DFT results

Formula	Symmetry	System	Theory	Remark	Result
monoclinic LiOsO$_2$F$_2$	P2$_1$/c, No. 14	189Os Mössbauer spectrum	r2SCAN meta-GGA	-	Os quadrupole coupling constant -15.34 mm/s; osmium electric field gradient (V$_{zz}$) -21.5 ×10²¹ V/m²; quadrupole asymmetry parameter for osmium 0.14
monoclinic Na$_2$UGeSe$_4$	P2/m, No. 10	-	r2SCAN+rVV10	-	energy above the convex hull 38 meV atom⁻¹
cubic Zr$_2$FeCu	Fm$\bar{3}$m, No. 225	-	r2SCAN meta-GGA	-	Curie point 455 K; magnetic ordering temperature in the mean-field approximation 560 K; asymptotic Curie temperature 560 K
orthorhombic ordered Ba$_{0.5}$Sr$_{1.5}$Sn	Pmc2$_1$, No. 26	holes	r2SCAN+SOC	The undoped crystal's own electrons and holes change the coefficient by 10 μV/K or more up to 10¹⁹ per cm³ at 600 K and up to 10²⁰ at 900 K, and the second set's often at heavier doping and lower temperature too. Those values, of which some even have their sign reversed, hang on the gap, and on giving electrons and holes the same relaxation time. r2SCAN usually makes a gap too narrow	maximum power factor per unit relaxation time (PF/τ) at 900 K 18 ×10¹⁰ W/(m K² s)